Calculated properties

HfGeO4 (space group #115), on the lattice of HfSnO4
functional: LAK
theoretical band gap: 1.08 eV

SnSe, ultrathin sheet
functional: PET-OMAD-S (machine-learned potential)
enthalpy of formation: -0.36 eV/atom

MnFeNiAl (space group #216)
functional: revPBE
theoretical band gap: 0.00 eV

GeSiO4 (space group #65), +2% biaxial strain in the (001) plane
functional: PBE+D3(BJ)
strain-induced change in total energy: 8.377 meV per atom
average in-plane stress (tensile positive): 7.698 GPa

PdPt5Ge3 (space group #38), at 12 GPa
functional: GGA-PBEsol
lattice parameter along the a axis: 3.414 angstrom
cell length b: 11.46 angstrom
cell length c: 6.625 angstrom
density: 16.65 g/cc
mean nearest-neighbour (NN) spacing: 2.472 angstrom
shortest bond length from Ge to its first coordination sphere: 2.416 angstrom

InHF2 (space group P4/mmm)
functional: GGA-PBE
static dielectric constant κ: 23.2

TaNb2N3 (space group #11), +2% uniaxial strain along [001]
functional: GGA-PBEsol
density of states within about 0.4 eV of the Fermi energy: 0.412 states/eV per atom
strain-induced change in total energy: 3.104 meV per atom
uniaxial stress (tension positive): 4.868 GPa

In10SbP3As6 (space group P1)
functional: LDA
volume per atom: 27.4 Å³ per atom

CaMgPt6O8 (space group #200), +2% biaxial strain in the (110) plane
functional: GGA-PBE
strain-induced change in total energy: 4.897 meV per atom
average in-plane stress (tensile positive): 3.335 GPa

1T-TaS2, +1% uniaxial strain along [1-100]
functional: PBE+D3(BJ)
average transverse strain: -0.165 %

InScSe3 (space group #194)
functional: GGA-PBE
lowest optical-branch frequency at the BZ center (negative for an imaginary mode): 30.96 cm⁻¹

Cu2NiPb (space group Fm-3m)
functional: r²SCAN+rVV10
enthalpy of formation: 0.30 eV/atom

SrAl2ZrO6 (space group #123), at 2 GPa
functional: r²SCAN
reciprocal of the direction-averaged inverse hole effective mass: 0.806 m₀

Ta2NbN3 (space group #189), at 2 GPa
functional: GGA-PBEsol
DOS at EF: 0.123 states/eV per atom

LaLuAl2O6 (space group P-3m1), +0.75% biaxial strain in the (11-20) plane
functional: GGA-PBE
volume per atom: 12.8 Å³ per atom

RuNi4Si10 (space group #166)
functional: GGA-PBEsol
volume per atom: 13.4 Å³ per atom